{"compound": "monoclinic ZrO2(-111) hydroxylated to 4.5 bridging OH/nm²", "system": "reaction O-H* + Zr(NEt2)4 → O-Zr(NEt2)3* + HNEt2 (first ligand exchange), in-plane supercell area of 1.33 nm²", "method": "RPBE//r2SCAN+rVV10", "remark": "not checked against measurements; includes a rearrangement after desorption", "energy required to desorb the gaseous product [eV]": -1.41}
{"compound": "amorphous oxide with a metal composition of In:Ga:Zn = 2:1:1", "system": "Zn atom (bonded to 5 O; to 4 O without the defect; 3.49 Å from the defect) at an O vacancy (charge 0; the missing O was bonded to 1 In and 2 Ga; nearest metals Ga at 1.1 Å, Ga at 1.7 Å, In at 2.6 Å, In at 3.0 Å and Zn at 3.3 Å)", "method": "r2SCAN meta-GGA", "remark": "such values missed their lab check; a learned potential made the glass", "nuclear quadrupole coupling constant C_Q of ⁶⁷Zn [MHz]": -31.0, "quadrupolar asymmetry": 0.55}
{"compound": "(Y,Nb)-codoped HfO2 in the non-polar Pbcn phase, with Y on 6.25% and Nb on 6.25% of cation sites", "system": "lattice-matched to the polar phase's (001) plane under 0% biaxial strain, own minimum-energy orientation, cation disorder from a single Hf28Y2Nb2O64 SQS", "method": "HSE06 on r2SCAN+rVV10 geometries", "remark": "not checked against measurements", "calculated Eg (counting any defect levels) [eV]": 5.1}
{"compound": "iron disilicide", "space_group": "P4/mmm", "system": "Si randomly substituted for Fe, 19% Fe-site defects, equivalent to 6.2 in every 100 lattice sites, spins initialized ferromagnetically", "method": "LDA on PBEsol geometries", "remark": "a cell changed shape, which a film might not allow", "mean absolute local magnetic moment [Bohr magnetons]": 0.02, "highest absolute value of the atom-resolved magnetic moments mi [Bohr magnetons]": 0.58}